Within r²SCAN molecular dynamics, the O PKA in IGZO (InGaZnO4) (layered Ga/Zn-ordered structure (b < a < c), PKA bonded to 2 Ga and 2 Zn, 182-atom supercell at 0 K, recoil along [0.39 -1 -0.17], 62° from aiming at a bonded neighbour, passing 0.5 Å from the O atom 4.2 Å ahead) (remark: may be off, as a trajectory didn't conserve energy well) is found to have a highest kinetic energy reached by any atom except the primary knock-on atom after a recoil of 14.3 eV of 0.9 eV.
The Si PKA in ordered Si0.5Ge0.5 in F-43m (T = 0 K, 144 atoms, CN = 4 (Ge), initial velocity along [-1 0.15 0.55], 46° off the PKA→bonded neighbor vector, impact parameter b = 1.1 Å to Ge 4.5 Å ahead) was studied in r²SCAN molecular dynamics, where its highest kinetic energy reached by any atom except the primary knock-on atom after a recoil of 51.4 eV equals 25.8 eV, its highest kinetic energy reached by any atom except the primary knock-on atom after a recoil of 56.3 eV equals 29.1 eV and its highest kinetic energy reached by any atom except the primary knock-on atom after a recoil of 61.6 eV equals 32.4 eV.